{"formula": "cubic Cs₂RbAsF₆", "sg": "Fm-3m, No. 225", "xc": "GW (G0W0@PBEsol)", "calculated smallest direct gap [eV]": 6.740, "median energy of the optical transitions [eV]": 14.94}